Simulation summary

compound & space group & theory & result \\
\hline
HfPt9Sn2 & P4/mmm & r2SCAN meta-GGA & λ$_{dip}$ (reflectance) 700 nm; dip reflectance 54 % \\
AlGe$_{5}$Y$_{5}$ & Cmcm & r2SCAN meta-GGA & average Bader charge of Y 1.54 e; average Bader charge of Al 0.43 e; average Bader charge of Ge -1.63 e \\
CuO$_{10}$Te$_{2}$V$_{2}$ & P-1 & r²SCAN+U & maximum spin moment within an atomic sphere 0.73 μB \\
HfTiCoRh & F-43m & r2SCAN meta-GGA & unsigned on-site spin magnetic moment (Co, w/ SOC) 1.57 μB; unsigned on-site spin magnetic moment (Rh, w/ SOC) 0.33 μB; net spin moment μ$_{S}$ from a spin-orbit calculation 1.75 μB per formula unit \\
Fe$_{8}$O$_{9}$ & P-1 & r²SCAN+U & C24 3.2 GPa; C25 2.0 GPa; C26 -1.8 GPa; C34 -5.0 GPa; C35 2.2 GPa; C36 0.0 GPa \\
CaP$_{5}$ & P2$_{1}$/m & r2SCAN meta-GGA & computed energy gap 0.00 eV \\
ScAgSb2 & P4/nmm & r2SCAN meta-GGA & EFG tensor eigenvalue V$_{zz}$ for Sc 1.01 ×10²¹ V/m²; (V$_{xx}$ − V$_{yy}$)/V$_{zz}$ at the Sc site 0.00; unsigned quadrupole coupling constant (QCC) of Sc 5.40 MHz; frequency of the uppermost Sc NQR line 1.16 MHz; EFG tensor eigenvalue V$_{zz}$ for Ag 0.86 ×10²¹ V/m²; (V$_{xx}$ − V$_{yy}$)/V$_{zz}$ at the Ag site 0.00 \\
CsNpO$_{5}$Sr$_{2}$ & Immm & r²SCAN+U & formation energy per atom -3.00 eV atom⁻¹ \\